atomic O adsorbed on TiN(111), with a full layer of O in the places of the next N, and H on one O in three, coverage 1.08 per nm² by rev-vdW-DF2 (remark: not checked against measurements; an idealized termination; a bond of the surface opens) => adsorption energy (negative if bound) -6.27 eV, adsorption energy (against half a free O2 molecule) -3.18 eV
non-crystalline In-Zn oxide of metal composition In:Zn = 2:1, In atom (bonded to 6 O; 3.96 Å from the defect) at interstitial H (charge +1; as a hydroxyl; nearest metals In at 2.6 Å, Zn at 2.6 Å, In at 2.7 Å, In at 3.1 Å and In at 3.2 Å) by HSE06 on r²SCAN geometries (remark: such values missed their lab check, which had only other elements; a learned potential made the glass; includes a lasting rearrangement of the glass) => quadrupole coupling C_Q of ¹¹⁵In -252 MHz
amorphous HfO2 with 6.7×10¹⁴ OH/cm², reaction Hf(NMe2)4 → HfC8H24N4(H)* (in which the surface's O-H bond parts, with what it took from the surface in brackets; Hf(NMe2)4 = tetrakis(dimethylamido)hafnium) at a full inhibitor layer of benzenethiol (bound by PhSH + OH* → C6H5S* + H2O; 4.2 per nm²), 1.19 nm² cell, gas at 10 Pa by transition-state theory on rev-vdW-DF2//r²SCAN+rVV10 (remark: not checked against measurements; a product has no bond to the surface, and might desorb; an unconfirmed saddle; one patch of a glass that a learned potential made; other bonds change too; with estimated vibrations) => log10 of the reverse rate constant in s⁻¹ (250 °C) -1.9
amorphous SiO2 with 4.1 OH per nm², band of the Si-H stretch of SiH2 bonded to two O (2 modes per cell) at the reacting site after the step O-H* + O-SiH3* → (O)2SiH2* + H2 (earlier: SiH3(NiPr2) binds at O-H and loses NiPr2 as HNiPr2), 1.5 nm² cell by DFT (PBEsol) (remark: such values missed their lab check in r2SCAN+rVV10; one small patch, and a learned potential made the glass; the product may have lower forms) => harmonic wavenumber (intensity-weighted mean) 2190 cm-1
phosphosilicate glass with one P to eight Si (modelled as Si32P4O74), reaction P-O + NH3 → P-NH2 + H-O of one molecule with one P-O bond, at one 1.58 Å bond picked for a low transition state, with the attacked P bonded to 4 O, and the leaving O to 2 P at an angle of 132° to the bond, with the molecule beside it, before it reacts by r²SCAN+rVV10 (remark: the glass is a bond-switching model; other bonds change too) => distance from the attacked P to the leaving O 1.58 Å, distance from the attacked P to the molecule's N 3.60 Å, distance from the molecule's N to the transferred H 1.03 Å, distance from the leaving O to the transferred H 4.43 Å
I in place of one Ru atom 0.7 Å below the Ru(10-10) surface, I relaxes off the site by RPBE on rescaled rev-vdW-DF2 geometries (remark: the same calculation in rev-vdW-DF2 missed its lab check on pure metals) => substitution energy (I taken from gaseous HI minus ½ H2, Ru returned to solid Ru) -0.89 eV, segregation energy (from the like site 4.6 Å deep, negative if this site is favored) -5.13 eV
amorphous In-Ga-Zn oxide (In:Ga:Zn = 1:4:1), O atom (bonded to 3 Ga; 3.03 Å from the defect) at an O vacancy (charge +2; the missing O was bonded to 3 Ga; nearest metals Ga at 1.8 Å, Ga at 2.1 Å, Ga at 2.3 Å, In at 2.8 Å and Ga at 3.3 Å) by DFT (r2SCAN) (remark: not checked against measurements; a learned potential made the glass; includes a lasting rearrangement of the glass; without the cell's charged background, about 0.2 eV higher per unit of positive charge; with the core hole its sign may differ) => initial-state O 1s binding-energy shift (relative to its element's mean in the defect-free film) -0.15 eV, initial-state O 1s binding-energy shift (relative to the same atom without the defect) -0.56 eV
wurtzite GaN doped with 41.7% Sc on the cation sites, (0001) film at -2% biaxial strain, one quasi-random Ga28Sc20N48 cell by r²SCAN+rVV10 => volume per cation site 24.51 Å³, c/a ratio 1.624, mean internal parameter u 0.3797, mean in-plane stress (positive if tensile) -5.5 GPa
2×1-reconstructed (100) face of silicon with each row consisting of identically oriented OH–Si–Si–H dimers, band of the symmetric C-H stretch of CH3 bonded to N (3 modes per cell) at the reacting site after the step O-H* + Hf(NEtMe)4 → O-Hf(NEtMe)3* + HNEtMe, 1.2 nm² cell by DFT (PBEsol) (remark: not checked against measurements; the product may have lower forms; rough, from few k-points) => infrared intensity (per cell, summed over both in-plane directions) 350 km/mol
freestanding corundum-type Al2O3 (α phase, R-3c) nanosheet with (11-20) faces and a thickness of 6 cation layers, indexed on a 4.8 × 4.8 × 13.0 Å cell, with 2 × (O replaced by NH) on each face per 36 Å² cell by LDA on r²SCAN+rVV10 geometries (remark: not checked against measurements; sensitive to the arrangement of H) => magnitude of the difference between its faces' vacuum levels 0.00 eV
amorphous In-Ga-Zn-O (In:Ga:Zn = 1:1:2), O atom (bonded to 1 In, 1 Ga and 2 Zn; 3.81 Å from the defect) at an O vacancy (charge +2; the missing O was bonded to 1 In and 3 Zn; nearest metals In at 2.1 Å, Zn at 2.3 Å, Zn at 2.5 Å, Zn at 2.8 Å and Ga at 3.4 Å) by DFT (r2SCAN) (remark: not checked against measurements; a learned potential made the glass; without the cell's charged background, about 0.2 eV higher per unit of positive charge; with the core hole its sign may differ) => initial-state O 1s binding-energy shift (relative to its element's mean in the defect-free film) 0.18 eV, initial-state O 1s binding-energy shift (relative to the same atom without the defect) 0.01 eV
wurtzite GaN doped with 41.7% Y on the cation sites, stress-free, one quasi-random Ga28Y20N48 cell, single domain by DFT (r2SCAN) (remark: not checked against measurements) => piezoelectric constant e33 1.98 C/m², piezoelectric constant e31 -0.63 C/m², piezoelectric constant e15 -0.34 C/m², piezoelectric constant e31,f of a clamped film -1.87 C/m²
a Ga dangling bond (backed by three N) near the interface of Al2O3 on Al0.25Ga0.75N(0001), 0.9 Å into the Al0.25Ga0.75N from interface 1, the Ga face, (0001), of Al0.25Ga0.75N against Al2O3, total charge 0, reaction: Ga-H + HF → Ga-F + H2 by RPBE + transition-state theory with a kT/h prefactor (remark: one path at one site in one model; an end point may not be fully relaxed; the products have a lower arrangement; not checked against measurements) => log10 of the zero-point-corrected reverse rate per second (at 125 °C) 3.0, log10 of the zero-point-corrected reverse rate per second (at 400 °C) 7.3
bulk solid phase of CoO in Fm-3m, etch reaction CoO(s) + 2 HCOOH(g) → Co(HCOO)2(g) + H2O(g) by RPBE//r²SCAN+rVV10 (remark: only r2SCAN+rVV10 has a lab check's verdict; its electronic state is in doubt) => overall reaction energy per atom removed 0.24 eV
the aqueous cleavage of the Si-Ge bond of SiH(GeH3)F-GeH3 (a cluster model of SiGe) by HF, 3 further explicit waters, etchant at 1 mol/L, associative path by ωB97M-V/C-PCM//B3LYP-D4 (remark: this method missed its lab check; the change with temperature is unreliable; ωB97M-V's barriers for Ge and SiGe are far above those from measured etch rates) => log10 of the Eyring rate per bond in s⁻¹ (80 °C, 1 mol/L of etchant) -3.4
molecular O2 interstitial defect in a-InGaZnO4 cooled at a rate of 3 K ps⁻¹, at a site beside a void where it rests at charge 0 as a triplet O2 molecule, with O bonded to no metal, and O bonded to no metal by DD-PBE0 (remark: a learned potential made the glass; not checked against measurements, and a related check on crystals missed; one site in one model) => transition level below conduction band (0/-2) 0.95 eV, transition level below conduction band (0/-1) 1.11 eV, transition level below conduction band (-1/-2) 0.79 eV
iridium (Ir) in Fm-3m, Ti_Ir-N_i pair, 108-site supercell, 3.22 Å apart, sharing 2 host neighbours, N beside 4 Ir by RPBE on rescaled r²SCAN geometries (remark: not checked against measurements) => binding energy (positive if they attract) -0.004 eV
PtAl in P213, freestanding 1.2-nm-diameter nanowire oriented along the [100] direction, 38 atoms per repeat, as Al19Pt19, 300 K, current along the wire by RPBE on rescaled r²SCAN geometries (remark: not checked against measurements) => ballistic conductance 3.20 G₀, ballistic conductance per cross-sectional area 0.214 ×10¹⁵ S/m², ratio to the bulk's ballistic conductance per area 0.923, ratio to the bulk's conductivity (at the same constant relaxation time) 0.387
O vacancy with added H near the amorphous SiO2/amorphous InGaZnO4 interface (model 2), 0.4 Å into the amorphous SiO2 from interface 1 by hybrid DFT (HSE06) (remark: one site in one model) => net spin moment (charge state 0) 1 μB, length of the H atom's shortest bond, to Si (charge state 0) 1.501 Å, intrinsic atomic orbital (IAO) charge of the H atom (charge state 0) -0.24 e, largest Hirshfeld spin of one atom, on In (charge state 0) 0.52 μB
clean RuAl(110) slab, surface Ru atom (bonded to H, 6 Al and 4 Ru; level with the adsorbate-free surface's top heavy atom; one of 3 alike) beside reacted SiH3(NEt2) (split into C4H11NSi (on Al and Ru) and 2 × H (on Ru)), coverage 1.00 per nm² by RPBE ΔSCF on r²SCAN+rVV10 geometries (remark: its lab check passed, but had no case like this; its calibration, in a metal, may not carry over; other products may be lower) => core-level Ru 3d5/2 binding energy (from the Fermi level, calibrated to one measured line) 278.68 eV
an O vacancy in amorphous Ga-Zn oxide (Ga:Zn = 5:1), 174-atom sample no. 7 by HSE06 (relaxed in HSE06) (remark: a learned potential made the glass; not checked against measurements; the RPA puts such levels lower in energy) => transition level below conduction band (+2/0, between each charge's most stable site) 0.40 eV
a-SiCN:H with 21 at.% H (modeled as Si46N32C26H28), one CO molecule, at one cell's lowest site, centred 2.35 Å from the nearest atom of the undisturbed glass, closest contact C to H 2.28 Å, at rest by r²SCAN+rVV10 (remark: the glass is a bond-switching model; for the intact gas, which may also react with the glass) => harmonic wavenumber of the guest with the glass held still (highest mode) 2150 cm-1, harmonic wavenumber of the guest with the glass held still (2nd highest mode) 200 cm-1, harmonic wavenumber of the guest with the glass held still (3rd highest mode) 150 cm-1, harmonic wavenumber of the guest with the glass held still (4th highest mode) 120 cm-1, harmonic wavenumber of the guest with the glass held still (5th highest mode) 100 cm-1, harmonic wavenumber of the guest with the glass held still (6th highest mode) 80 cm-1
BaCu2Ga in R-3m by r²SCAN + Boltzmann transport with electron-phonon scattering (remark: this method missed its lab check on Hall coefficients for a constant mean free path; so anisotropic that a polycrystal's value can lie far from the mean) => ordinary weak-field Hall coefficient at 295 K (negative if electron-like) (field along a) 1.41 ×10⁻¹⁰ m³/C, ordinary weak-field Hall coefficient at 295 K (negative if electron-like) (field along c) 1.41 ×10⁻¹⁰ m³/C, ordinary weak-field Hall coefficient at 295 K (negative if electron-like) (averaged over directions) 1.41 ×10⁻¹⁰ m³/C, phonon-limited Hall mobility at 295 K (from the means over directions) 6.5 cm²/(V s)
m-ZrO2(-111) with 4.5 bridging OH nm⁻², after Br substitution of 1.5 OH nm⁻², 1.33 nm² cell by RPBE//r²SCAN+rVV10 => shift of the vacuum level from the unmodified surface (against the potential deep in the slab) 0.73 eV
reaction [Ge(C2H4NO2)(OH)3(H2O)] + C2H5NO2 ⇌ [Ge(C2H4NO2)2(OH)2] + 2 H2O in aqueous solution, ligand, in any protonation state: glycinate by ωB97M-V/SMD//B3LYP-D4 with no outer waters (remark: not checked against measurements, and ωB97M-V/SMD's mean absolute error on binding constants is 8.1 log units) => log10 of the equilibrium constant at 25 °C 8.0, standard Gibbs energy of reaction at 25 °C -45.5 kJ/mol
3C-SiC in F-43m, Sn on Si's site, with the pure elements as reservoirs by rev-vdW-DF2 with HSE06 band edges (remark: not checked against measurements) => formation energy with Fermi level in mid gap 3.04 eV, most stable charge with Fermi level in mid gap 0.00 e
α-AlF3(01-12) carrying one AlF3 adspecies, reaction Al* + 3 F* + 3 HCl(g) → AlCl3(g) + 3 HF(g) at the added Al atom (originally bonded to 5 F), 1.92 nm² cell by r²SCAN+rVV10 (remark: this method missed its lab check on which materials etch) => overall reaction energy per atom removed 4.18 eV
amorphous In-Ga-Zn-O (In:Ga:Zn = 5:1:3), O atom (neighbours In at 2.05 Å (which has 5 O), In at 2.10 Å (6 O), In at 2.12 Å (6 O)), defect-free, quenched sample 3, 1 eV broadening, energy scale calibrated to ZnO's measured peak by r²SCAN with half a core hole (remark: not checked against measurements; a learned potential made the glass) => peak cross-section of the O K-edge absorption (1st of 3 peaks) 0.96 Mb, peak cross-section of the O K-edge absorption (2nd of 3 peaks) 0.89 Mb, peak cross-section of the O K-edge absorption (3rd of 3 peaks) 0.80 Mb
tungsten disilicide (WSi2) in I4/mmm, slip by 1/2[1-11] on the (110) plane, between atomic planes 2.20 Å apart, under 3% compressive strain along the plane's normal, counting the work against that constant stress by DFT (r2SCAN) (remark: not checked against measurements) => unstable stacking fault energy (relaxed only along the normal) 2871 mJ/m², fraction of the slip at the energy's maximum (relaxed only along the normal) 0.27, greatest restoring stress (relaxed only along the normal) 36.63 GPa
amorphous Ga2O3, O atom (bonded to 3 Ga; 3.20 Å from the defect) at an O vacancy holding one H (charge +1; as H on metal; the missing O was bonded to 3 Ga; nearest metals Ga at 1.7 Å, Ga at 2.5 Å, Ga at 2.6 Å, Ga at 3.6 Å and Ga at 3.6 Å) by LAK on r²SCAN geometries (remark: such values missed their lab check; a learned potential made the glass; includes a lasting rearrangement of the glass) => quadrupole coupling C_Q of ¹⁷O 5.62 MHz
gas-phase dissociation GeMe3(dmae) → GeMe2(dmae) + CH3, dmae: 2-dimethylaminoethoxo by r²SCAN-D4//ωB97X-D3(BJ) (remark: not checked against measurements) => bond dissociation energy at 0 K 3.00 eV
gaseous WO2⁻, doublet, anion of: tungsten dioxide by ωB97X-D3(BJ) => W-O distance (center to ligand) 1.728 Å, O-W-O angle 117 degrees